| compound | space group | case | functional | remark | result |
|---|---|---|---|---|---|
| In4ScY3 | #123 | (110)-oriented surface, film 10.3 angstroms in thickness | GGA-PBEsol | - | E_vac − EF 3.60 eV |
| IrCaP | #198 | - | HSE | doubtful: it includes the strain energy of another functional's geometry | E_form -1.10 eV atom⁻¹ |
| PtCoZr4 | #97 | (100)-oriented surface, film 9.7 angstroms in thickness | LDA | doubtful: it includes the strain energy of another functional's geometry | γ_surf 2.29 J/m² |
| 2H-copper(I) aluminate | #194 | Pd_Cu center, 1 out of 8 | RS-DDH | doubtful | calculated max. energy gap near EF 1.156 eV |
| In2ScN3 | #71 | (010)-oriented surface, film 4.6 angstroms in thickness | HSE | - | calculated energy band gap 1.47 eV |
| SnIn2SrO6 | #148 | (11-20)-oriented surface, film 5.5 angstroms in thickness | GGA-PBEsol | - | ionization potential (IP) 6.30 eV |
| Ti2InGa | P4/mmm | - | SevenNet-l3i5 (machine-learned potential) | - | volume per atom 17.5 A^3/atom |
| Ag2InGaTe4 | I-42m | neutral Ga-on-Ag antisite, 32-atom cell | r²SCAN | - | calculated energy of the lowest unoccupied state relative to the highest occupied state 0.000 eV |
| Hg3Zn2Te5 | I-4m2 | (100) surface, 4.5 Å film | GGA-PBEsol | - | γ_surf 0.19 J/m² |
| SnAuAg3 | #8 | - | GGA-PBEsol | - | mass density 11.88 g/cc; ⟨dNN⟩ 2.865 angstrom; mean Ag–neighbor distance (12 nearest neighbors) 2.934 angstrom; mean Au–neighbor distance (12 nearest neighbors) 2.934 angstrom |
| PdSr3Ba | #36 | - | PET-MAD-S 1.6 (machine-learned potential) | without LO-TO splitting | highest phonon wavenumber at q = 0 (without LO–TO splitting) 131 cm⁻¹ |
| Zn6SSe5 | #25 | As_Se center (site 2 of 3), 1 out of 10 | LDA | doubtful: it includes the strain energy of another functional's geometry | substitution energy 1.99 eV |
| Cs3Te2Se2 | #2 | (110)-oriented surface, film 4.4 angstroms in thickness | GGA-PBEsol | - | γ_surf 0.16 J/m² |
| Li2PbGeSe4 | I-42m | neutral Ge-on-Li antisite, 32-atom cell, from the pure elements | GGA-PBEsol | - | formation energy E_f 2.92 eV |
| Pd5Se | #12 | (100)-oriented surface, film 15.4 angstroms in thickness | r²SCAN | - | density of electronic states g(E) within roughly 0.2 eV on either side of the Fermi level 0.879 states/eV per atom |
| CaS2O6 | #146 | 2D form, 1L | LDA | - | ionization potential (IP) 8.59 eV |
| TiZrAs | #139 | - | PET-OMAD-S (machine-learned potential) | - | bulk modulus B0 127 GPa |
| Pt7Ru5 | #8 | - | BEEF-vdW | - | density of electronic states g(E) within roughly 0.4 eV on either side of the Fermi level 1.084 states/eV per atom |
| Bi2MgO4 | #12 | As_O center (next to 1 Bi and 2 Mg), 1 out of 16 | GGA-PBEsol | - | net magnetic moment of the simulation cell (spin only) 1 μB; highest spin magnetic moment among all atomic sites 0.389 μB |
| FeRh2Ti | #12 | - | GGA-PBEsol | - | polycrystalline P-wave velocity 5.836 km/s; polycrystalline transverse sound velocity 3.151 km/s; Debye temperature from elastic constants 443.0 K |
| Ni3Pt3Co | #44 | - | LDA | - | density of electronic states g(E) within roughly 0.2 eV on either side of the Fermi level 1.321 states/eV per atom; spin polarization near the Fermi level -52.75 %; highest spin magnetic moment among all atomic sites 1.817 μB |
| RhCuRu4Ti6 | #139 | - | SevenNet-0 (machine-learned potential) | - | volume per atom 14.7 A^3/atom |
| Co2Ti5 | #2 | - | GGA-PBEsol | - | density of electronic states g(E) within roughly 0.4 eV on either side of the Fermi level 1.098 states/eV per atom |
| CuPt2Co4 | #166 | - | GGA-PBEsol | - | frequency of the lowest Γ-point optical mode (negative values denote imaginary frequencies) 46.26 cm⁻¹ |